First-principles data

compound	case	method	remark	result
aqueous cleavage of the Ti-N bond of Ti(OOH)(OH)2-NHTi(OH)3 (a cluster model of titanium nitride in peroxide) by HO2⁻ (keeping its O-O bond)	3 extra explicit H2O, [etchant] = 1 M, incoming ligand coordinates to the metal first	ωB97M-V/SMD//B3LYP-D4	this method missed its lab check; the metal has fewer neighbors than in many solids, so may react far more easily than its film; the metal may hold too few waters; ωB97M-V's barriers on metals are below measured ones; forms with a further bridge, which can be much lower, were left out	Gibbs free energy barrier at 25 °C (largest rise from the reactants or any preceding minimum) 28.9 kJ/mol; decadic logarithm of the Eyring–Polanyi rate per bond in s⁻¹ at 25 °C with etchant at 1 mol dm⁻³ 7.7
Si–O bond-breaking step in the wet etching of SiO2 (modeled by the Si(OH)3-OSi(OH)3 cluster) by aqueous HF with acetic acid	3 additional explicit water molecules, 1 M preassociated etchant, associative pathway	ωB97M-V/SMD//B3LYP-D4	this method missed its lab check	Gibbs free energy barrier at 25 °C (largest rise from the reactants or any preceding minimum) 48.8 kJ/mol; log₁₀(k_TST/s⁻¹) per bond (25 °C, [preassociated etchant] = 1 M) 4.2
aqueous-phase rupture of the Si–Ge linkage in Si(GeH3)(OH)2-GeH3, a cluster mimicking SiGe, by HF2⁻ in the presence of NH4⁺	3 additional explicit water molecules, 1 M preassociated etchant, associative pathway	LC-ωPBE-D3(BJ)/SMD//B3LYP-D4	this method missed its lab check; ωB97M-V's barriers for Ge and SiGe are far above those from measured etch rates	Gibbs free energy barrier at 25 °C (largest rise from the reactants or any preceding minimum) 60.9 kJ/mol; log₁₀(k_TST/s⁻¹) per bond (25 °C, [preassociated etchant] = 1 M) 2.1
wet-etch step in which HCl in water breaks the Si-O bond of the SiO2 cluster model Si(OH)3-OSiH3	alternative to the most favorable pathway found, direct with no intermediate adduct, 3 additional explicit H₂O, 1 M preformed etchant complex	ωB97M-V/SMD//B3LYP-D4	this method missed its lab check	Gibbs free energy barrier at 25 °C (largest rise from the reactants or any preceding minimum) 89.4 kJ/mol
Si–N bond cleavage by F⁻ in the silicon nitride cluster model Si(NH2)2(OH)-NHSiH3 in aqueous solution	microsolvated by 3 extra waters, 1 mol/L etchant, associative route	r2SCAN-D4/SMD//B3LYP-D4	this method missed its lab check; ωB97M-V's Si-N barriers are far below those from measured etch rates	Gibbs free energy barrier at 25 °C (largest rise from the reactants or any preceding minimum) 57.9 kJ/mol; decadic logarithm of the Eyring–Polanyi rate per bond in s⁻¹ at 25 °C with etchant at 1 mol dm⁻³ 2.7
oxidation of the Si-Si bond in the silicon cluster model Si(SiH3)F2-SiH3 by aqueous H2O2/NH3	nonconcerted oxidation, 3 additional explicit H₂O, 1 M preformed etchant complex	ωB97M-V/C-PCM//B3LYP-D4	this method missed its lab check	Gibbs free energy barrier at 25 °C (largest rise from the reactants or any preceding minimum) 34.5 kJ/mol; log₁₀(k_TST/s⁻¹) per bond (25 °C, [preassociated etchant] = 1 M) 6.7
aqueous-phase scission of the indium–phosphorus bond in InCl2(H2O)-PH2 (a molecular model for InP) by the OH⁻ ion	3 more waters included explicitly, 1 mol dm⁻³ etchant, proceeds by hydrolysis	PBE0-D3(BJ)/SMD//B3LYP-D4	this method missed its lab check; the metal has fewer neighbors than in many solids, so may react far more easily than its film; the metal may hold too few waters; ωB97M-V's barriers on metals are below measured ones	Gibbs free energy barrier at 25 °C (largest rise from the reactants or any preceding minimum) 95.3 kJ/mol; decadic logarithm of the Eyring–Polanyi rate per bond in s⁻¹ at 25 °C with etchant at 1 mol dm⁻³ -3.9
aqueous cleavage of the Ge-H bond of GeH(GeH3)2-H (a cluster model of germanium) by F⁻ with NH4⁺	3 more waters included explicitly, 1 mol dm⁻³ etchant with its components already associated, proceeds directly with no adduct	LC-ωPBE-D3(BJ)/SMD//B3LYP-D4	this method missed its lab check; ωB97M-V's barriers for Ge and SiGe are far above those from measured etch rates	Gibbs free energy barrier at 25 °C (largest rise from the reactants or any preceding minimum) 152.0 kJ/mol; log₁₀(k_TST/s⁻¹) per bond (25 °C, [preassociated etchant] = 1 M) -13.8
the aqueous oxidation of the Si-H bond of Si(BH3⁻)(SiH3)(OH)-H (a cluster model of silicon with boron) by peracetic acid	3 further explicit waters, etchant at 1 mol/L, one-step oxidation	ωB97M-V/SMD//B3LYP-D4	this method missed its lab check; B3LYP-D4 and ωB97M-V disagree, so the saddle may be misplaced	Gibbs free energy barrier at 25 °C (largest rise from the reactants or any preceding minimum) 104.4 kJ/mol; decadic logarithm of the Eyring–Polanyi rate per bond in s⁻¹ at 25 °C with etchant at 1 mol dm⁻³ -5.5; Eyring log(k2/M⁻¹ s⁻¹) per bond at 25 °C and infinite dilution -5.5
aqueous cleavage of the Si-Si bond of Si(BH3⁻)(SiH3)(OH)-SiH3 (a cluster model of silicon with boron) by HF	explicit solvation by 3 extra waters, 1 molar etchant, direct channel, not via an adduct	r2SCAN-D4/SMD//B3LYP-D4	this method missed its lab check	Gibbs free energy barrier at 25 °C (largest rise from the reactants or any preceding minimum) 99.4 kJ/mol; decadic logarithm of the Eyring–Polanyi rate per bond in s⁻¹ at 25 °C with etchant at 1 mol dm⁻³ -4.6
aqueous oxidation of the Si-Si bond of SiH2(SiH3)-SiH3 (a cluster model of silicon) by H2O2 with F⁻	nonconcerted oxidation, 3 additional explicit H₂O, 1 M preformed etchant complex	ωB97M-V/C-PCM//B3LYP-D4	this method missed its lab check	Gibbs free energy barrier at 25 °C (largest rise from the reactants or any preceding minimum) 98.5 kJ/mol; log₁₀(k_TST/s⁻¹) per bond (25 °C, [preassociated etchant] = 1 M) -4.5
hydrolytic cleavage of the silicon–nitrogen bond of the SiCN model compound Si(OH)3-NHCH3 by H3O⁺ in aqueous acid	microsolvated by 3 extra waters, 1 mol/L etchant, associative route	ωB97M-V/SMD//B3LYP-D4	this method missed its lab check; ωB97M-V's Si-N barriers are far below those from measured etch rates	Gibbs free energy barrier at 25 °C (largest rise from the reactants or any preceding minimum) 34.8 kJ/mol; decadic logarithm of the Eyring–Polanyi rate per bond in s⁻¹ at 25 °C with etchant at 1 mol dm⁻³ 6.7
hydrolysis of the Si–N bond in the silicon nitride cluster model Si(NH2)2F-NHSiH3 by water in aqueous solution	3 additional explicit water molecules, pure water, associative pathway, not the lowest one found	r2SCAN-D4/SMD//B3LYP-D4	this method missed its lab check; the vibrations don't confirm a saddle; ωB97M-V's Si-N barriers are far below those from measured etch rates	Gibbs free energy barrier at 25 °C (largest rise from the reactants or any preceding minimum) 45.2 kJ/mol
the aqueous cleavage of the Si-N bond of Si(OSiH3)2(OH)-NHSiH3 (a cluster model of silicon oxynitride) by HF2⁻	3 further explicit waters, etchant at 1 mol/L, associative path	ωB97M-V/SMD//B3LYP-D4	this method missed its lab check; a lower path may exist; ωB97M-V's Si-N barriers are far below those from measured etch rates	Gibbs free energy barrier at 25 °C (largest rise from the reactants or any preceding minimum) 55.4 kJ/mol; decadic logarithm of the Eyring–Polanyi rate per bond in s⁻¹ at 25 °C with etchant at 1 mol dm⁻³ 3.1; Eyring log(k2/M⁻¹ s⁻¹) per bond at 25 °C and infinite dilution 3.1
hydrolytic cleavage of the silicon–oxygen bond of the SiO2 model compound Si(OH)2F-OSi(OH)3 by H2O in an aqueous medium	3 additional explicit water molecules, pure water, associative pathway, not the lowest one found	ωB97M-V/C-PCM//B3LYP-D4	this method missed its lab check	Gibbs free energy barrier at 25 °C (largest rise from the reactants or any preceding minimum) 57.1 kJ/mol
aqueous-phase rupture of the In–O linkage in In(OH)2(H2O)-OIn(OH)2(H2O), a cluster mimicking In2O3, by HF2⁻ in the presence of NH4⁺	etchant conc. 1 M, its parts pre-associated, 3 added explicit waters, alternate to the lowest path located, metal takes up the entering group first	r2SCAN-D4/SMD//B3LYP-D4	this method missed its lab check; the metal has fewer neighbors than in many solids, so may react far more easily than its film; the metal may hold too few waters; ωB97M-V's barriers on metals are below measured ones; forms with a further bridge, which can be much lower, were left out	Gibbs free energy barrier at 25 °C (largest rise from the reactants or any preceding minimum) 55.3 kJ/mol